Calculated properties

Within r2SCAN meta-GGA, a (101) slab of AgTaO3 (silver tantalum oxide) [P4/mbm] (O termination above AgTaO, from the bulk band edges) is found to have an ionization potential of 6.4 eV.
A (021) slab of C16H12N2O5Pb [C2/c] (H (out of PbOH2) termination above H (out of CH), CH (out of C2H4), C (out of C2O), half a layer of C, CH, H, CO (out of C2O), CH3 (out of C2H4), C, CH, C (out of CH), C2N, PbOH (out of PbOH2) and N, from the bulk band edges) was studied in r2SCAN+rVV10, where its ionization potential equals 4.8 eV.
Within r2SCAN meta-GGA, a (100) slab of WO3 (tungsten oxide) [P-421m] (half a layer of O termination above half a layer of O and W, from the bulk band edges) is found to have an ionization potential of 7.8 eV.
Within HSE06 hybrid DFT, the (100) surface of CuHg2AlTe4 [Pmn21] (ending in CuAlTe2 over Hg2Te2, from the bulk band edges) is found to have an ionization potential of 5.2 eV.
Within HSE06 hybrid DFT, a (010) slab of C6 Co1 Cs2 N6 Rb1 [P21/c] (N (out of CN2) termination above CN (out of CN2), C, Cs, N, C, RbCo, C, N, Cs, C, CN2, CN2 and C, from the bulk band edges) is found to have an ionization potential of 8.7 eV.
Within r2SCAN meta-GGA, a (11-1) slab of Ba2LaRuO6 (barium lanthanum ruthenium oxide) [C2/m] (O termination above 2 Ba, from the bulk band edges) is found to have an ionization potential of 3.4 eV.
Within r2SCAN+U, a (111) slab of Ba1 Mn1 O6 Sr1 W1 [F-43m] (half a layer of Mn termination above SrO3, from the bulk band edges) is found to have an ionization potential of 3.5 eV.
Within HSE06 hybrid DFT, a (001) slab of Cd1 Cl3 H3 O1 [Pnma] (H termination above O, from the bulk band edges) is found to have an ionization potential of 7.3 eV.
Within r2SCAN meta-GGA, a (010) slab of LaRhO3 (lanthanum rhodium oxide) [Pnma] (half a layer of Rh termination above O, from the bulk band edges) is found to have an ionization potential of 5.8 eV.
Within r2SCAN meta-GGA, a (1-10) slab of Cu4Mo5O17 (copper molybdenum oxide) [P-1] (O termination above Cu, O and 2 O, from the bulk band edges) is found to have an ionization potential of 6.0 eV.
A (110) slab of xenotime-type LuAsO4 (2 O termination above LuAs, from the bulk band edges) was studied in HSE06 hybrid DFT, where its ionization potential equals 9.4 eV.
Within r2SCAN meta-GGA, a (311) slab of Cu2ZnO4 (copper zinc oxide) [Fd-3m] (2 O (out of 3 O) termination above O, from the bulk band edges) is found to have an ionization potential of 6.4 eV.
Within r2SCAN meta-GGA, a (11-20) slab of MgTiF6 (magnesium titanium fluoride) [R-3] (half a layer of F termination above half a layer of F and F, from the bulk band edges) is found to have an ionization potential of 10.7 eV.
Within r2SCAN meta-GGA, the (010) surface of Sr2CrN3 [P-1] (ending in Sr over N, from the bulk band edges) (remark: The ionisation energy lies outside the usual range, so it may be wrong) is found to have an ionization potential of 1.5 eV.
The (110) surface of Cu2ZnSiTe2S2 [C2] (ending in half a plane of Zn over S, from the bulk band edges) was studied in HSE06 hybrid DFT, where its ionization potential equals 5.9 eV.
Within r2SCAN+U, a (010) slab of As2 Ba1 O8 V1 [P21/c] (O termination above O, As and O, from the bulk band edges) is found to have an ionization potential of 7.6 eV.
A (110) slab of CrCl2 (chromium chloride) [Pnnm] (Cl termination above Cl and 2 Cr, from the bulk band edges) was studied in HSE06 hybrid DFT, where its ionization potential equals 7.2 eV.
Within HSE06 hybrid DFT, a (100) slab of AuP10 (gold phosphide) [P-1] (2 P termination above 2 P and AuP, from the bulk band edges) is found to have an ionization potential of 5.2 eV.
A (010) slab of C11H10Cl2CuIN2S2 [P-1] (H termination above S, C and CHS, from the bulk band edges) was studied in HSE06 hybrid DFT, where its ionization potential equals 4.7 eV.
A (010) slab of F3 I1 Sn2 [Cmcm] (half a layer of I termination above 2 Sn, from the bulk band edges) was studied in HSE06 hybrid DFT, where its ionization potential equals 6.3 eV.
Within HSE06 hybrid DFT, a (101) slab of O4 Rh1 Sb1 [I41md] (half a layer of Sb termination above O, from the bulk band edges) is found to have an ionization potential of 6.4 eV.
A (001) slab of MgAu2F8 (magnesium gold fluoride) [P21/c] (F termination above F and Au, from the bulk band edges) was studied in HSE06 hybrid DFT, where its ionization potential equals 10.5 eV.
The (010) surface of IrSiTe [P21/c] (ending in Si over Te, from the bulk band edges) was studied in r2SCAN meta-GGA, where its ionization potential equals 5.5 eV.
A (010) slab of Ba3P4 (barium phosphide) [Fdd2] (BaP termination above BaP2, from the bulk band edges) was studied in r2SCAN+rVV10, where its ionization potential equals 3.1 eV.
A (100) slab of Ni1 O8 P2 Sr2 [P21/c] (SrO termination above O, from the bulk band edges) was studied in r2SCAN+U, where its ionization potential equals 5.7 eV.
A (001) slab of Ge1 N1 Te1 [C2/m] (Te termination above Ge, from the bulk band edges) was studied in r2SCAN+rVV10, where its ionization potential equals 4.1 eV.
A (010) slab of Mg3ZnO4 (magnesium zinc oxide) [Pmmm] (Mg2O2 termination above MgZnO2, from the bulk band edges) was studied in HSE06 hybrid DFT, where its ionization potential equals 5.6 eV.
The (01-12) surface of Sr3IrO6 [R-3] (ending in Sr over 2 O, Sr and 2 O, from the bulk band edges) was studied in HSE06 hybrid DFT, where its ionization potential equals 4.7 eV.
Within r2SCAN+U, the (10-11) surface of BaSrMn2O6 [P63/mmc] (ending in BaO2 (out of BaO3) over Sr, from the bulk band edges) is found to have an ionization potential of 4.7 eV.
The (011) surface of Li2CoGeS4 [Pc] (ending in half a plane of Li over LiS, from the bulk band edges) was studied in r2SCAN meta-GGA, where its ionization potential equals 5.7 eV.
A (20-1) slab of Bi2WO6 (bismuth tungsten oxide) [C2/m] (O termination above O and Bi, from the bulk band edges) was studied in HSE06 hybrid DFT, where its ionization potential equals 7.5 eV.
A (110) slab of ScZrMoO6 (scandium zirconium molybdenum oxide) [P42nm] (O termination above 2 O, from the bulk band edges) was studied in r2SCAN+U, where its ionization potential equals 6.6 eV.